Crystal	Symmetry	Case	Functional	Remark	Result
hexagonal MoS2	P63/mmc, hexagonal	molybdenum-site vacancy	r2SCAN+rVV10 with HSE06 band edges	The perfect crystal gains by a distortion that a defect or a carrier set off in another calculation, so it is probably unstable at 0 K, and these numbers are for the undistorted form	0–0 transition energy for electron capture starting from charge state 0 0.99 eV; lattice relaxation energy for electron capture by the 0 charge state 0.12 eV; average vibrational quantum for electron capture by a centre of charge 0 22 meV; classical barrier height E_b for radiationless electron capture at defect charge 0 1.57 eV; emission peak energy for radiative electron capture in charge state 0 0.87 eV; spectral width of the emission at room temperature (e⁻ capture, initial q = 0) 0.19 eV
baghdadite (ZrCa3Si2O9)	-	substitutional lanthanum impurity at the calcium site, Wyckoff position 4e at (0.12, 0.17, 0.09)	r2SCAN with HSE06 band edges	-	zero-phonon line energy E_ZPL for capture of a hole by the defect with charge 0 5.44 eV; d_FC (hole capture, initial charge state 0) 1.24 eV; mean energy of the phonons coupled to hole capture by a centre of charge 0 64 meV; Huang–Rhys factor S (lower bound, hole capture, q = 0) 19.3; classical barrier for nonradiative hole capture in charge state 0 3.57 eV; luminescence band maximum for radiative capture of a hole by the defect with charge 0 4.20 eV